Calculated properties

## CsK2MnO4 [I-42m]
r2SCAN results
CBM effective mass: 2.73 mₑ

## Cd3S2Te [Cm], +4.5% biaxial strain in the (001) plane, other dimensions held
r2SCAN results
CBM effective mass: 0.11 mₑ

## BiBr3 [R-3]
r²SCAN+D3(BJ) results
CBM effective mass: 0.71 mₑ

## Ga8P7Sb [I-42m]
r2SCAN results
CBM effective mass: 0.35 mₑ

## CdCr2SnO6 [R3]
WC results
CBM effective mass: 0.45 mₑ

## orthorhombic CdP2, +1% biaxial strain in the (100) plane
optB88-vdW results
CBM effective mass: 0.53 mₑ

## hexagonal Al4SiC4, at 1.5 GPa
PBEsol+D3(BJ) results
CBM effective mass: 0.32 mₑ

## In5GaAlN7 [R3m], -1.5% uniaxial strain along [0001]
r2SCAN results
CBM effective mass: 0.13 mₑ

## LiNbO3-type MgTiO3 [R3c], +0.75% uniaxial strain along [1-100]
LDA results
remark: doubtful: the k-points may have missed a band edge, or a crossing of bands
CBM effective mass: 1.91 mₑ

## hcp Ar, at 4 GPa
r²SCAN+rVV10 results
CBM effective mass: 0.47 mₑ
measured: Ar (solid, Fm-3m) at ambient pressure: electron mass 0.45 m_e (from Wannier series of CH3I impurity, impurity exciton spectra)

## LuTaN2O [P4mm], at 10 GPa
HSE06 results
CBM effective mass: 0.24 mₑ

## RbSbF4 [C2], on the lattice of CsSbF4
PBEsol results
CBM effective mass: 1.56 mₑ